Simulation summary

We ran r²SCAN+rVV10 on Y2SeS2 (C2/c) and found that its magnetic moment is 0.00 μ_B/atom.
We ran r²SCAN+rVV10 on orthorhombic BaLa7As6TeS (Pmmm) and found that its volume per atom is 30.3 Å^3/atom.
We ran HSE06 hybrid DFT on triclinic AuSi7(P2O7)8 (P-1) and found that its calculated band gap E_g is 2.22 eV.
When the (010) surface of monoclinic MgCo2Ga4Ge (magnesium cobalt gallium germanide) (P2) (spin polarisation off) is calculated with r²SCAN+rVV10, the surface energy γ is 1.36 J/m².